Formula & Symmetry & Theory & Remark & Result \\
\hline
V4GeSn3 & P-43m & PBEsol & not the ground state & total magnetic moment per atom 0.53 μB per atom \\
Ga3AlSbAs3 & P3m1 & LDA & doubtful: it includes the strain energy of another functional's geometry & formation energy -0.27 eV atom⁻¹ \\